{"formula": "SiO2(101) (α-cristobalite, 4.9 single silanols/nm²)", "case": "band of the Si-O stretch of OH bonded to Si (mixed with the motion of the slab's own bonds; one mode per cell) at the reacting site after the step O-H* + InMe3 → O-InMe2* + CH4, lateral cell size 1.6 nm²", "xc": "DFT (PBEsol)", "remark": "not checked against measurements; the product may have lower forms; rough, from few k-points", "sum of the two in-plane components of the infrared intensity per cell [km/mol]": 270}
{"formula": "otherwise H-terminated Si(001)-2×1", "case": "band of the umbrella of GeH3 bonded to Ge (one mode per cell) at the reacting site after the step GeH4(g) → GeH3* + H* (at the two atoms of one dimer (bare Ge and bare Ge)), lateral cell size 2.4 nm²", "xc": "DFT (PBEsol)", "remark": "not checked against measurements; the product may have lower forms; rough, from few k-points", "sum of the two in-plane components of the infrared intensity per cell [km/mol]": 170}